formula	symmetry	system	theory	remark	result
ordered Ta₀.₅Nb₀.₅N	#164	neutral niobium vacancy (VNb), 36-site supercell	GGA-PBEsol	-	DOS within ~0.4 eV of E_F 0.331 states/eV per atom
Y₆ZnTe₃S₂	#12	-	HISS	-	DOS within ~0.4 eV of E_F 0.307 states/eV per atom
Fe₂Pt₂PdNi₃	#99	-	rev-vdW-DF2	-	DOS within ~0.4 eV of E_F 1.021 states/eV per atom; spin polarization near E_F -57.04 %; maximum spin magnetic moment on a single atom 3.030 μB
Bi₂Rb	Fd3̄m, #227	K substituting for Rb, 25% K doping	LAK	doubtful: the k-mesh, or the interpolation on it, may be too coarse	DOS within ~0.4 eV of E_F 0.505 states/eV per atom